Simulation summary

- Cl-terminated Si0.5Ge0.5(100)-(2×1) surface with one Cl per dimer atom, etch step H(g) → H (on its neighbour Si), with the surface's Ge-Si parted (the first reaction of H• near the Ge-Si dimer bond of (*Si)2(*SiCl)GeCl), bonded neighbors of one Si in the initial state: Cl (2.04 Å), Ge (2.38 Å), Ge (2.39 Å), Ge (2.46 Å), lateral cell area 1.22 nm²: RPBE//r²SCAN+rVV10 (remark: not checked against measurements; its electronic state is in doubt; one random arrangement of the alloy) energy change from the separated reactants to the product -0.92 eV
- reactant complex of the gas-phase reaction HfCp2Cl2 + C6H5OH → Hf(OC6H5)CpCl2 + CpH, singlet; second reactant: a molecular model of a phenolic hydroxyl; surface modeled: an oxidised carbon mask, or a resist: ωB97X-D3(BJ) hydrogen–carbon distance for the bond that the reaction forms 3.37 Å, Mayer bond order (MBO) of the H–C bond created during the reaction 0.00
- silicon, H on a lattice site, q = +1, off-site relaxation to a geometry resembling H_i + neighboring vacancy: DFT (PBEsol) (remark: from a small supercell, whose images affect the defect strongly; rough, as an atom is too loosely held to be harmonic; sensitive to a small gap between the defect's levels) stretching constant k(H–Si) for the nearest Si among atoms neighboring H or its starting site 14.1 eV/Å², H–Si bond-stretching force constant (2nd to 4th closest Si atoms among the neighbours of H and of its original site) 0.0 eV/Å², H–Si stretching force constant for the 5th to 7th nearest Si among the neighbors of H and of its initial site 0.4 eV/Å²
- gaseous LaI2, name: lanthanum diiodide: ωB97X-D3(BJ) La–I interatomic distance (central atom to ligand) 2.862 Å, I–La–I interatomic angle 117 degrees